Simulation summary

We ran CCSD(T)//ωB97X-D3(BJ) on gas-phase dissociative attachment (e + HfCl(NH$_{2}$)$_{3}$ → NH$_{2}$ + HfCl(NH$_{2}$)$_{2}$⁻) (remark: not checked against measurements) and found that its 0 K thermochemical limit for the reaction is 3.85 eV. We ran B2GP-PLYP-D3(BJ)//ωB97X-D3(BJ) on the gas-phase dissociative ionization e⁻ + Co(CO)(NO)(OH2) → Co(CO)(OH2)⁺ + NO + 2 e⁻ (remark: not checked against measurements) and found that its 0 K thermochemical limit for the reaction is 7.13 eV. When the gas-phase dissociative electron attachment e⁻ + GeCl2(NMe3) → GeCl(NMe3)⁻ (as loosely held pieces) + Cl is calculated with B2GP-PLYP-D3(BJ)//ωB97X-D3(BJ) (remark: not checked against measurements), the 0 K thermochemical limit for the reaction is 3.83 eV. When the gas-phase dissociative ionization e⁻ + IrCp(OH2) → Ir(OH2)⁺ + Cp + 2 e⁻ is calculated with r2SCAN-D4//ωB97X-D3(BJ) (remark: not checked against measurements; includes a large, rough spin-orbit shift; a ground state's spin is unsure), the 0 K thermochemical limit for the reaction is 11.03 eV.